Computed values

r2SCAN gives YV₆Sn₆ (space group P6/mmm, No. 191) an imaginary dielectric function ε2 (interband only) at 0.5 eV of 76, an imaginary dielectric function ε2 (interband only) at 0.75 eV of 42, an imaginary dielectric function ε2 (interband only) at 1 eV of 41, an imaginary dielectric function ε2 (interband only) at 1.25 eV of 28, an imaginary dielectric function ε2 (interband only) at 1.5 eV of 22 and an imaginary dielectric function ε2 (interband only) at 2 eV of 16.
r2SCAN predicts that Sc₄ZrPd (space group P4/mmm, No. 123) has an imaginary dielectric function ε2 (interband only) at 3 eV of 9.7 and an imaginary dielectric function ε2 (interband only) at 5 eV of 7.3.
r2SCAN+rVV10 gives Er₅Sb₃ (space group Pnma, No. 62) an imaginary dielectric function ε2 (interband only) at 0.5 eV of 57, an imaginary dielectric function ε2 (interband only) at 0.75 eV of 32, an imaginary dielectric function ε2 (interband only) at 1 eV of 21, an imaginary dielectric function ε2 (interband only) at 1.25 eV of 19, an imaginary dielectric function ε2 (interband only) at 1.5 eV of 18 and an imaginary dielectric function ε2 (interband only) at 2 eV of 11.
r2SCAN predicts that ZrAuAl (space group P6̄m2, No. 187) has an imaginary dielectric function ε2 (interband only) at 3 eV of 12 and an imaginary dielectric function ε2 (interband only) at 5 eV of 9.4.